First-principles data

We ran DFT (LDA) on the (11-20) facet of rhombohedral ordered Ga0.6Al0.4P0.8Sb0.2 (R3m, no. 160) (slab thickness = 5.9 Å) and found that its electron affinity (EA) is 5.1 eV.
When a neutral V_S center (site 1 of 3) in hexagonal BeLa3CrS7 (P63, no. 173) (24-atom cell, chemical potentials of the pure elements) is calculated with GAM (remark: not the ground state), the E_form is 2.0 eV.